Simulation summary

ordered Zr₁.₇₅Ti₀.₂₅N (Imm2, No. 44) by GGA-PBEsol => B0 189 GPa
Y3AsTe2 (P-3m1) by HSE06 hybrid DFT (remark: without LO-TO splitting) => highest-frequency Γ mode without LO–TO splitting 211 cm-1
HfFe5S6 (P-31m) by rSCAN (remark: not the ground state; doubtful: it includes the strain energy of another functional's geometry) => formation energy referenced to the P63/mmc phases of HfS and FeS -73.12 meV per atom
SrCdSbH (P3m1), on the lattice of SrZnSbH by r2SCAN meta-GGA => ⟨dNN⟩ 2.250 Å, average distance from the Cd site to its first coordination shell 1.863 Å
In₂AlAs₂Bi (Imm2, No. 44) by HSE06 hybrid DFT (remark: doubtful: it includes the strain energy of another functional's geometry) => ΔHf -0.25 eV atom⁻¹
CaCu₂Sn (P4/mmm, No. 123) by HSE06 hybrid DFT (remark: without LO-TO splitting) => highest-frequency Γ mode without LO–TO splitting 227 cm-1
LaAg3Si (I4mm) by DFT-LDA => near-Fermi-level density of states (DOS, window half-width ≈ 0.2 eV) 0.633 states/eV per atom
SnPbGe₄S₂Te₄ (Cm, No. 8) by r2SCAN meta-GGA => average volume per atom 27.7 Å^3/atom
TaNbCu2Si4 (P4mm) by HSE06 hybrid DFT => theoretical band-gap energy 0.00 eV
InGaAlN3 (Pmm2) by HSE06 hybrid DFT => theoretical band-gap energy 2.34 eV
CsNa₂SbSe₂S₂ (Fmm2, No. 42) by HSE06 hybrid DFT (remark: doubtful: it includes the strain energy of another functional's geometry) => formation energy referenced to the I-42m phases of CsNa₂SbSe₄ and CsNa₂SbS₄ 2.525 meV per atom
Ag2FeSnS4 (Fmm2) by GGA-PBEsol => longest Sn–X distance (X = first-shell neighbor) 2.485 Å
ordered In₀.₂Ga₀.₆Al₀.₂Sb (R3m, No. 160), (0001) plane strained biaxially by -2% by GGA-PBEsol => average volume per atom 29.0 Å^3/atom
HfMo₃Zr₂C₂N₄ (Amm2, No. 38) by HSE06 hybrid DFT => near-Fermi-level density of states (DOS, window half-width ≈ 0.4 eV) 0.352 states/eV per atom
CsSnFBr₂ (P2₁/m, No. 11) by HSE06 hybrid DFT => shortest Br nearest-neighbour distance 3.000 Å, longest Br–X distance (X = first-shell neighbor) 3.021 Å
MgSr₂Sb₂ (P-3m1, No. 164) by WC => theoretical band-gap energy 0.00 eV